DFT results

crystal & space group & case & method & remark & result \\
\hline
cubic nickel monoaluminide & Pm$\bar{3}$m & O at a vacancy of Ni near Ni on Al's site & r2SCAN meta-GGA & - & point-defect relaxation volume from a 216-site supercell calculation -2.2 Å^3; d$_{min}$(defect–Al) 1.95 angstrom; Bader charge on the O point-defect atom -1.76 e \\
rutile germanium dioxide & - & Au$_\text{Ge}$ defect, in its lowest form at each charge & HSE06 hybrid DFT & not checked against measurements & Ω$_{rel}$ for q = +1 with E$_{F}$ at the valence-band maximum 5.5 Å^3; charge-state +1 relaxation volume, Fermi level pinned to the conduction band edge 14.0 Å^3; dE_f/dε_∥ ((001) biaxial strain, tension positive, charge state +1, E$_{F}$ = E$_{VBM}$) -63 meV/%; ∂E$_{form}$/∂ε for [100] uniaxial loading with free lateral relaxation, tensile strain positive, charge +1, Fermi energy at the VBM -17 meV/% \\